First-principles data

GFN1-xTB (tight binding) gives Si4C [#8] an electronic density of states near the Fermi level (within about 0.4 eV) of 0.089 states/eV per atom.

PBE predicts that Co2RuTa [#123] has an electronic density of states near the Fermi level (within about 0.4 eV) of 1.114 states/eV per atom.